cubic Ca₂Nb₂O₇ (space group No. 227) by r²SCAN -> theoretical bandgap 1.98 eV [experimental value: Ca2Nb2O7 (phase not stated): band gap 4.3 eV (powder)]
orthorhombic Mg₂CdTe₃ (space group No. 58) by r2SCAN+rVV10 -> heat of formation -0.82 eV/atom
Al13AsP10Se3 (space group P3), (12-30) surface by r2SCAN+rVV10 (remark: may be polar) -> E_surf 1.01 J m-2
monoclinic Rb₂(SH)(SeH) (space group No. 6) by r²SCAN -> hole self-trapping energy 0.64 eV, hole polaron level above the VBM 2.28 eV
NbPd (space group Pnma) by r²SCAN -> volume per atom 16.5 A^3/atom
(211)-oriented orthorhombic WB surface (space group No. 62) by r²SCAN -> E_surf 2.61 J m-2
(0001)-oriented trigonal Sc₂HgB₃ surface (space group No. 164) by r²SCAN -> work function φ 4.27 eV
Rb2PdGeO4 (space group P42/n) by DD-RSH-CAM with spin-orbit coupling -> theoretical DD-RSH-CAM minimum direct gap minus fundamental gap 0.00 eV
monoclinic Sc₆GeS₅ (space group No. 12) by r²SCAN -> heat of formation -1.94 eV/atom
(102)-oriented orthorhombic LaNiC₂ surface (space group No. 38), no spin by PBEsol -> E_surf 1.30 J m-2
(010)-oriented orthorhombic Na₂GaF₅ surface (space group No. 63) by r²SCAN -> E_surf 0.39 J m-2
tetragonal Nb₂Se (space group No. 130) by r2SCAN+rVV10 -> magnetization M 0.00 μ_B/atom